{"compound": "Ta at the Σ9 symmetric tilt GB in bcc Mo with boundary plane (221) and tilt axis [1-10]", "system": "substitutional solute on the Mo site, 1.12 atoms nm⁻²", "method": "r²SCAN", "d_min(Ta-Mo) [Å]": 2.75, "q_Bader(Ta solute) [e]": 0.77, "change in grain boundary normal expansion with respect to the clean boundary [Å]": 0.00}
{"compound": "parallel bilayer of H-WTe2 on H-MoTe2 midway between AbA BcB and AbA CaC stacking", "system": "anion positions in capital letters, lowest plane first, strained to remove the lattice mismatch", "method": "rev-vdW-DF2", "remark": "not checked against measurements", "potential step (top vacuum minus bottom vacuum) [mV]": 37.6}